When an O atom (bonded to 2 In and 1 Ga at 1.90 to 2.07 Å) in a-InGaZnO4 at a low density of 4.75 g/cm³ (defect-free, quenched sample 8) is calculated with DFT-r2SCAN (remark: such values missed their lab check; a learned potential made the glass), the C_Q (e²qQ/h) of ¹⁷O is 5.48 MHz and the quadrupole asymmetry parameter η is 0.63.